Crystal; Symmetry; Case; Theory; Remark; Result
Ti2Se3; R-3m; -1% uniaxial deformation along [11-20]; HSE06; -; density of states within about 0.2 eV of the Fermi level 0.482 states/eV per atom
Ti3S4SeTe; P3m1; -; LDA; -; density of states within about 0.2 eV of the Fermi level 0.338 states/eV per atom
NaLaZr2O6; R3; -; sX-LDA; -; theoretical smallest direct gap 5.453 eV
NaCuBi2O2S2; P-4m2; -; N12-SX; -; "theoretical smallest direct gap 1.911 eV; median energy of the optical transitions 5.766 eV"
Hf4CB; I41md; -; SevenNet-0 (machine-learned potential); without LO-TO splitting; highest zone-center phonon 563 cm-1
Ag2AlInO4; P2/m; -; SCAN; doubtful: it includes the strain energy of another functional's geometry; formation energy -1.7 eV/atom
In3Al2PSb4; C2; -; HSE06; -; "theoretical smallest direct gap 1.135 eV; hole mass (harmonic mean over directions) 0.143 m_e"
Sr2MnNbO6; Fm-3m; -; LDA; -; "density of states within about 0.2 eV of the Fermi level 0.300 states/eV per atom; spin polarisation near the Fermi level 16.03 %; largest spin moment on one atom 2.901 μB"